Simulation summary

Calculations on monoclinic ThNb2O7 (space group C2/m, No. 12) with r2SCAN, harmonic yield a lowest Γ-point optical phonon frequency (r2SCAN, negative if imaginary) of -2 cm-1, a highest Γ-point phonon frequency without LO-TO splitting (r2SCAN) of 808 cm-1, a r2SCAN frequency of the softest cell-doubling mode (imaginary shown as negative) of -27 cm-1, a r²SCAN minimum phonon frequency (negative if imaginary, otherwise set to 0) of -27 cm-1 and a maximum phonon wavenumber at the r2SCAN level of 858 cm-1.
Calculations on delafossite CuRhO2 (element: Cu) with r2SCAN, harmonic yield a lowest Γ-point optical phonon frequency (r2SCAN, negative if imaginary) of 138 cm-1, a highest Γ-point phonon frequency without LO-TO splitting (r2SCAN) of 695 cm-1, a r2SCAN frequency of the softest cell-doubling mode (imaginary shown as negative) of 43 cm-1, a r²SCAN minimum phonon frequency (negative if imaginary, otherwise set to 0) of 0 cm-1, a maximum phonon wavenumber at the r2SCAN level of 720 cm-1 and an average phonon frequency (r2SCAN) of 372 cm-1.
With r2SCAN+rVV10, harmonic, we obtain for tetragonal LaAl4 (space group I4/mmm, No. 139) a lowest Γ-point optical phonon frequency (r2SCAN, negative if imaginary) of 112 cm-1, a highest Γ-point phonon frequency without LO-TO splitting (r2SCAN) of 374 cm-1, a r2SCAN frequency of the softest cell-doubling mode (imaginary shown as negative) of 44 cm-1, a r²SCAN minimum phonon frequency (negative if imaginary, otherwise set to 0) of 0 cm-1, a maximum phonon wavenumber at the r2SCAN level of 391 cm-1 and an average phonon frequency (r2SCAN) of 210 cm-1.
With r2SCAN+rVV10, harmonic, we obtain for monoclinic Ag2HgSnTe2Se2 (space group C2, No. 5) a lowest Γ-point optical phonon frequency (r2SCAN, negative if imaginary) of -10 cm-1, a highest Γ-point phonon frequency without LO-TO splitting (r2SCAN) of 212 cm-1, a r2SCAN frequency of the softest cell-doubling mode (imaginary shown as negative) of -6 cm-1, a r²SCAN minimum phonon frequency (negative if imaginary, otherwise set to 0) of -10 cm-1 and a maximum phonon wavenumber at the r2SCAN level of 220 cm-1.
With r2SCAN, harmonic, we obtain for tetragonal W5Si3 a lowest Γ-point optical phonon frequency (r2SCAN, negative if imaginary) of 100 cm-1, a highest Γ-point phonon frequency without LO-TO splitting (r2SCAN) of 472 cm-1, a r2SCAN frequency of the softest cell-doubling mode (imaginary shown as negative) of 62 cm-1, a r²SCAN minimum phonon frequency (negative if imaginary, otherwise set to 0) of 0 cm-1, a maximum phonon wavenumber at the r2SCAN level of 472 cm-1 and an average phonon frequency (r2SCAN) of 221 cm-1.
Calculations on orthorhombic La2MoN3 (space group Immm, No. 71) with r2SCAN, harmonic yield a lowest Γ-point optical phonon frequency (r2SCAN, negative if imaginary) of 105 cm-1, a highest Γ-point phonon frequency without LO-TO splitting (r2SCAN) of 590 cm-1, a r2SCAN frequency of the softest cell-doubling mode (imaginary shown as negative) of -53 cm-1, a r²SCAN minimum phonon frequency (negative if imaginary, otherwise set to 0) of -54 cm-1 and a maximum phonon wavenumber at the r2SCAN level of 732 cm-1.
With r2SCAN, harmonic, we obtain for Y5Se3 (space group Pnma) a lowest Γ-point optical phonon frequency (r2SCAN, negative if imaginary) of 38 cm-1, a highest Γ-point phonon frequency without LO-TO splitting (r2SCAN) of 233 cm-1, a r2SCAN frequency of the softest cell-doubling mode (imaginary shown as negative) of 18 cm-1, a r²SCAN minimum phonon frequency (negative if imaginary, otherwise set to 0) of 0 cm-1, a maximum phonon wavenumber at the r2SCAN level of 240 cm-1 and an average phonon frequency (r2SCAN) of 127 cm-1.
With r2SCAN, harmonic, we obtain for cubic Ca2Rh (space group Fm-3m, No. 225) a lowest Γ-point optical phonon frequency (r2SCAN, negative if imaginary) of 131 cm-1, a highest Γ-point phonon frequency without LO-TO splitting (r2SCAN) of 199 cm-1, a r2SCAN frequency of the softest cell-doubling mode (imaginary shown as negative) of 6 cm-1, a r²SCAN minimum phonon frequency (negative if imaginary, otherwise set to 0) of 0 cm-1, a maximum phonon wavenumber at the r2SCAN level of 230 cm-1 and an average phonon frequency (r2SCAN) of 124 cm-1.
Calculations on Cu2ZnAl (space group Pmm2) with r2SCAN, harmonic yield a lowest Γ-point optical phonon frequency (r2SCAN, negative if imaginary) of 137 cm-1, a highest Γ-point phonon frequency without LO-TO splitting (r2SCAN) of 302 cm-1, a r2SCAN frequency of the softest cell-doubling mode (imaginary shown as negative) of -58 cm-1, a r²SCAN minimum phonon frequency (negative if imaginary, otherwise set to 0) of -58 cm-1 and a maximum phonon wavenumber at the r2SCAN level of 328 cm-1.
Calculations on rhombohedral MgSnO3 (space group R3c, No. 161) with r2SCAN, harmonic yield a lowest Γ-point optical phonon frequency (r2SCAN, negative if imaginary) of 195 cm-1, a highest Γ-point phonon frequency without LO-TO splitting (r2SCAN) of 699 cm-1, a r2SCAN frequency of the softest cell-doubling mode (imaginary shown as negative) of 119 cm-1, a r²SCAN minimum phonon frequency (negative if imaginary, otherwise set to 0) of 0 cm-1, a maximum phonon wavenumber at the r2SCAN level of 728 cm-1 and an average phonon frequency (r2SCAN) of 386 cm-1.
Calculations on rhombohedral HfTa3C4 (space group R-3m, No. 166) with r2SCAN, harmonic yield a lowest Γ-point optical phonon frequency (r2SCAN, negative if imaginary) of 98 cm-1, a highest Γ-point phonon frequency without LO-TO splitting (r2SCAN) of 695 cm-1, a r2SCAN frequency of the softest cell-doubling mode (imaginary shown as negative) of 62 cm-1, a r²SCAN minimum phonon frequency (negative if imaginary, otherwise set to 0) of 0 cm-1, a maximum phonon wavenumber at the r2SCAN level of 695 cm-1 and an average phonon frequency (r2SCAN) of 370 cm-1.
With r2SCAN, harmonic, we obtain for tetragonal BiAsO4 (space group I4_1/a, No. 88) a lowest Γ-point optical phonon frequency (r2SCAN, negative if imaginary) of 77 cm-1, a highest Γ-point phonon frequency without LO-TO splitting (r2SCAN) of 808 cm-1, a r2SCAN frequency of the softest cell-doubling mode (imaginary shown as negative) of 43 cm-1, a r²SCAN minimum phonon frequency (negative if imaginary, otherwise set to 0) of 0 cm-1, a maximum phonon wavenumber at the r2SCAN level of 861 cm-1 and an average phonon frequency (r2SCAN) of 359 cm-1.
Calculations on scheelite-type NaReO4 with r2SCAN+rVV10, harmonic yield a lowest Γ-point optical phonon frequency (r2SCAN, negative if imaginary) of 83 cm-1, a highest Γ-point phonon frequency without LO-TO splitting (r2SCAN) of 992 cm-1, a r2SCAN frequency of the softest cell-doubling mode (imaginary shown as negative) of 43 cm-1, a r²SCAN minimum phonon frequency (negative if imaginary, otherwise set to 0) of 0 cm-1, a maximum phonon wavenumber at the r2SCAN level of 993 cm-1 and an average phonon frequency (r2SCAN) of 374 cm-1.
With r2SCAN, harmonic, we obtain for trigonal Ba4Nb2O9 (space group P321, No. 150) a lowest Γ-point optical phonon frequency (r2SCAN, negative if imaginary) of 53 cm-1, a highest Γ-point phonon frequency without LO-TO splitting (r2SCAN) of 788 cm-1, a r2SCAN frequency of the softest cell-doubling mode (imaginary shown as negative) of 37 cm-1, a r²SCAN minimum phonon frequency (negative if imaginary, otherwise set to 0) of 0 cm-1, a maximum phonon wavenumber at the r2SCAN level of 794 cm-1 and an average phonon frequency (r2SCAN) of 286 cm-1.
With r2SCAN, harmonic, we obtain for trigonal SrIr2P2 (space group P3_221, No. 154) a lowest Γ-point optical phonon frequency (r2SCAN, negative if imaginary) of 98 cm-1, a highest Γ-point phonon frequency without LO-TO splitting (r2SCAN) of 492 cm-1, a r2SCAN frequency of the softest cell-doubling mode (imaginary shown as negative) of 51 cm-1, a r²SCAN minimum phonon frequency (negative if imaginary, otherwise set to 0) of 0 cm-1, a maximum phonon wavenumber at the r2SCAN level of 510 cm-1 and an average phonon frequency (r2SCAN) of 223 cm-1.
With r2SCAN, harmonic, we obtain for orthorhombic Ba2Sc2O5 (space group Ima2, No. 46) a lowest Γ-point optical phonon frequency (r2SCAN, negative if imaginary) of 85 cm-1, a highest Γ-point phonon frequency without LO-TO splitting (r2SCAN) of 720 cm-1, a r2SCAN frequency of the softest cell-doubling mode (imaginary shown as negative) of 49 cm-1, a r²SCAN minimum phonon frequency (negative if imaginary, otherwise set to 0) of 0 cm-1, a maximum phonon wavenumber at the r2SCAN level of 734 cm-1 and an average phonon frequency (r2SCAN) of 285 cm-1.
With r2SCAN, harmonic, we obtain for orthorhombic Ac2HgIn (space group Pmma, No. 51) a lowest Γ-point optical phonon frequency (r2SCAN, negative if imaginary) of 17 cm-1, a highest Γ-point phonon frequency without LO-TO splitting (r2SCAN) of 118 cm-1, a r2SCAN frequency of the softest cell-doubling mode (imaginary shown as negative) of 7 cm-1, a r²SCAN minimum phonon frequency (negative if imaginary, otherwise set to 0) of 0 cm-1, a maximum phonon wavenumber at the r2SCAN level of 118 cm-1 and an average phonon frequency (r2SCAN) of 59 cm-1.
With r2SCAN+rVV10, harmonic, we obtain for orthorhombic ZnBeO2 (space group Pna2_1, No. 33) a lowest Γ-point optical phonon frequency (r2SCAN, negative if imaginary) of 128 cm-1, a highest Γ-point phonon frequency without LO-TO splitting (r2SCAN) of 822 cm-1, a r2SCAN frequency of the softest cell-doubling mode (imaginary shown as negative) of 98 cm-1, a r²SCAN minimum phonon frequency (negative if imaginary, otherwise set to 0) of 0 cm-1, a maximum phonon wavenumber at the r2SCAN level of 924 cm-1 and an average phonon frequency (r2SCAN) of 468 cm-1.
Calculations on monoclinic Hf2Te (space group C2/m, No. 12) with r2SCAN, harmonic yield a lowest Γ-point optical phonon frequency (r2SCAN, negative if imaginary) of 45 cm-1, a highest Γ-point phonon frequency without LO-TO splitting (r2SCAN) of 181 cm-1, a r2SCAN frequency of the softest cell-doubling mode (imaginary shown as negative) of 27 cm-1, a r²SCAN minimum phonon frequency (negative if imaginary, otherwise set to 0) of 0 cm-1, a maximum phonon wavenumber at the r2SCAN level of 184 cm-1 and an average phonon frequency (r2SCAN) of 117 cm-1.
Calculations on monoclinic BiHg8Cd7O16 (space group C2/m, No. 12) with r2SCAN, harmonic yield a lowest Γ-point optical phonon frequency (r2SCAN, negative if imaginary) of 34 cm-1, a highest Γ-point phonon frequency without LO-TO splitting (r2SCAN) of 631 cm-1, a r2SCAN frequency of the softest cell-doubling mode (imaginary shown as negative) of 9 cm-1, a r²SCAN minimum phonon frequency (negative if imaginary, otherwise set to 0) of 0 cm-1, a maximum phonon wavenumber at the r2SCAN level of 674 cm-1 and an average phonon frequency (r2SCAN) of 234 cm-1.
Calculations on Ca3CrZr4(AsO4)8 (space group I-42m) (element: Cr) with harmonic phonons (r2SCAN, with PBEsol+U's Born charges) yield a lowest Γ-point optical phonon frequency (r2SCAN, negative if imaginary) of 56 cm-1, a highest Γ-point phonon frequency without LO-TO splitting (r2SCAN) of 940 cm-1, a r2SCAN frequency of the softest cell-doubling mode (imaginary shown as negative) of 53 cm-1, a r²SCAN minimum phonon frequency (negative if imaginary, otherwise set to 0) of 0 cm-1, a maximum phonon wavenumber at the r2SCAN level of 957 cm-1 and an average phonon frequency (r2SCAN) of 403 cm-1.
Calculations on hexagonal Zr5RuSb3 (space group P6_3/mcm, No. 193) with r2SCAN, harmonic yield a lowest Γ-point optical phonon frequency (r2SCAN, negative if imaginary) of -38 cm-1, a highest Γ-point phonon frequency without LO-TO splitting (r2SCAN) of 251 cm-1, a r2SCAN frequency of the softest cell-doubling mode (imaginary shown as negative) of -61 cm-1, a r²SCAN minimum phonon frequency (negative if imaginary, otherwise set to 0) of -61 cm-1 and a maximum phonon wavenumber at the r2SCAN level of 252 cm-1.
Calculations on rhombohedral Zn8Ga15SbO32 (space group R-3m, No. 166) with r2SCAN, harmonic yield a lowest Γ-point optical phonon frequency (r2SCAN, negative if imaginary) of 47 cm-1, a highest Γ-point phonon frequency without LO-TO splitting (r2SCAN) of 695 cm-1, a r2SCAN frequency of the softest cell-doubling mode (imaginary shown as negative) of -25 cm-1, a r²SCAN minimum phonon frequency (negative if imaginary, otherwise set to 0) of -25 cm-1 and a maximum phonon wavenumber at the r2SCAN level of 695 cm-1.
With r2SCAN, harmonic, we obtain for tetragonal NbBO4 (space group I-4, No. 82) a lowest Γ-point optical phonon frequency (r2SCAN, negative if imaginary) of 47 cm-1, a highest Γ-point phonon frequency without LO-TO splitting (r2SCAN) of 1117 cm-1, a r2SCAN frequency of the softest cell-doubling mode (imaginary shown as negative) of 12 cm-1, a r²SCAN minimum phonon frequency (negative if imaginary, otherwise set to 0) of 0 cm-1, a maximum phonon wavenumber at the r2SCAN level of 1160 cm-1 and an average phonon frequency (r2SCAN) of 506 cm-1.
With r2SCAN+rVV10, harmonic, we obtain for rhombohedral ScInSe2 (space group R-3m, No. 166) a lowest Γ-point optical phonon frequency (r2SCAN, negative if imaginary) of 46 cm-1, a highest Γ-point phonon frequency without LO-TO splitting (r2SCAN) of 275 cm-1, a r2SCAN frequency of the softest cell-doubling mode (imaginary shown as negative) of 21 cm-1, a r²SCAN minimum phonon frequency (negative if imaginary, otherwise set to 0) of 0 cm-1, a maximum phonon wavenumber at the r2SCAN level of 294 cm-1 and an average phonon frequency (r2SCAN) of 124 cm-1.
With r2SCAN, harmonic, we obtain for trigonal MgZn2N2 (space group P-3m1, No. 164) a lowest Γ-point optical phonon frequency (r2SCAN, negative if imaginary) of 146 cm-1, a highest Γ-point phonon frequency without LO-TO splitting (r2SCAN) of 448 cm-1, a r2SCAN frequency of the softest cell-doubling mode (imaginary shown as negative) of 39 cm-1, a r²SCAN minimum phonon frequency (negative if imaginary, otherwise set to 0) of 0 cm-1, a maximum phonon wavenumber at the r2SCAN level of 617 cm-1 and an average phonon frequency (r2SCAN) of 300 cm-1.
With r2SCAN, harmonic, we obtain for cubic CaSiO3 perovskite (space group Pm-3m) a lowest Γ-point optical phonon frequency (r2SCAN, negative if imaginary) of 234 cm-1, a highest Γ-point phonon frequency without LO-TO splitting (r2SCAN) of 738 cm-1, a r2SCAN frequency of the softest cell-doubling mode (imaginary shown as negative) of -99 cm-1, a r²SCAN minimum phonon frequency (negative if imaginary, otherwise set to 0) of -99 cm-1, a maximum phonon wavenumber at the r2SCAN level of 930 cm-1 and an octahedral rotation mode frequency (r2SCAN, negative means imaginary) of -99 cm-1.
Calculations on tetragonal Cu2HgSnTe4 (space group I-42m, No. 121) with r2SCAN+rVV10, harmonic yield a lowest Γ-point optical phonon frequency (r2SCAN, negative if imaginary) of 34 cm-1, a highest Γ-point phonon frequency without LO-TO splitting (r2SCAN) of 191 cm-1, a r2SCAN frequency of the softest cell-doubling mode (imaginary shown as negative) of 27 cm-1, a r²SCAN minimum phonon frequency (negative if imaginary, otherwise set to 0) of 0 cm-1, a maximum phonon wavenumber at the r2SCAN level of 194 cm-1 and an average phonon frequency (r2SCAN) of 111 cm-1.
Calculations on BaBi2Ta2O9 (space group Fmm2) with r2SCAN, harmonic yield a lowest Γ-point optical phonon frequency (r2SCAN, negative if imaginary) of 7 cm-1, a highest Γ-point phonon frequency without LO-TO splitting (r2SCAN) of 907 cm-1, a r2SCAN frequency of the softest cell-doubling mode (imaginary shown as negative) of 23 cm-1, a r²SCAN minimum phonon frequency (negative if imaginary, otherwise set to 0) of 0 cm-1, a maximum phonon wavenumber at the r2SCAN level of 907 cm-1 and an average phonon frequency (r2SCAN) of 309 cm-1.
With r2SCAN+rVV10, harmonic, we obtain for K2MgCl4 (space group I4/mmm) a lowest Γ-point optical phonon frequency (r2SCAN, negative if imaginary) of 69 cm-1, a highest Γ-point phonon frequency without LO-TO splitting (r2SCAN) of 326 cm-1, a r2SCAN frequency of the softest cell-doubling mode (imaginary shown as negative) of -25 cm-1, a r²SCAN minimum phonon frequency (negative if imaginary, otherwise set to 0) of -25 cm-1 and a maximum phonon wavenumber at the r2SCAN level of 369 cm-1.
Calculations on monoclinic SrGa2As2 (space group P2/m, No. 10) with r2SCAN, harmonic yield a lowest Γ-point optical phonon frequency (r2SCAN, negative if imaginary) of 47 cm-1, a highest Γ-point phonon frequency without LO-TO splitting (r2SCAN) of 283 cm-1, a r2SCAN frequency of the softest cell-doubling mode (imaginary shown as negative) of 28 cm-1, a r²SCAN minimum phonon frequency (negative if imaginary, otherwise set to 0) of 0 cm-1, a maximum phonon wavenumber at the r2SCAN level of 284 cm-1 and an average phonon frequency (r2SCAN) of 149 cm-1.
With r2SCAN, harmonic, we obtain for monoclinic TiNb4C4 (space group C2/m, No. 12) a lowest Γ-point optical phonon frequency (r2SCAN, negative if imaginary) of 171 cm-1, a highest Γ-point phonon frequency without LO-TO splitting (r2SCAN) of 701 cm-1, a r2SCAN frequency of the softest cell-doubling mode (imaginary shown as negative) of 95 cm-1, a r²SCAN minimum phonon frequency (negative if imaginary, otherwise set to 0) of 0 cm-1, a maximum phonon wavenumber at the r2SCAN level of 701 cm-1 and an average phonon frequency (r2SCAN) of 397 cm-1.